Simulation summary

thermal ALD cycle WOCl4/purge/CH3CH2I/purge/H2/purge for W growth on W(110), doses: 10 Pa for 2 s then 100 Pa for 10 s then 100 Pa for 10 s, with 5 s purges
functional: a mean-field microkinetic model on RPBE//rev-vdW-DF2 (worse than guessing on published processes)
remark: this model missed its lab check; no growth of W; that may be false, as this functional puts deposition too far uphill
net W gain per ALD cycle at a substrate temperature of 100 °C: 0.00 atoms/nm²
net W gain per ALD cycle at a substrate temperature of 200 °C: 0.00 atoms/nm²
net W gain per ALD cycle at a substrate temperature of 300 °C: 0.051 atoms/nm²